compound; space group; system; method; d_min(Be–X) in bulk, X = any neighboring atom, charge state -1 [Å]; net charge on the beryllium atom from Löwdin population analysis, for the bulk defect with total charge -1 [e]
GaAs; F-43m; Be on Ga's site at the Ga core of the Frank partial of vacancy type, Burgers vector 1/3⟨111⟩, line along ⟨110⟩, fault plane (111), lowest core structure found, one defect per 16.0 Å of line; r2SCAN; 2.29; 1.36